Cr3AlFeMgO8 in P1 / r²SCAN+U / atomic volume: 10.2 Å3/atom
Ag3PTe4 in Pmn21 / r²SCAN+rVV10 / atomic volume: 29.7 Å3/atom
Pa2BiPmO8 in Pmmm / r2SCAN meta-GGA / atomic volume: 13.6 Å3/atom
Zn4AgPd in F-43m / r2SCAN meta-GGA / atomic volume: 14.4 Å3/atom
Rh2AsO6 in Pnnm / r2SCAN meta-GGA / atomic volume: 10.4 Å3/atom
KFeTaS3 in P21/m / r2SCAN meta-GGA / atomic volume: 20.6 Å3/atom
W3MnLi4O12 in P2 / r²SCAN+U / atomic volume: 11.0 Å3/atom
GaIrMn in P-62m / r2SCAN meta-GGA / atomic volume: 14.5 Å3/atom
PuTl3K2O6 in C2/m / r2SCAN meta-GGA / atomic volume: 19.0 Å3/atom
HfCuZnSn in Pmmm / r2SCAN meta-GGA / atomic volume: 17.2 Å3/atom
SrRbCs2F5 in Immm / r2SCAN meta-GGA / atomic volume: 24.5 Å3/atom
Ga3Pt4Ca2Sb in P-4m2 / r2SCAN meta-GGA / atomic volume: 19.7 Å3/atom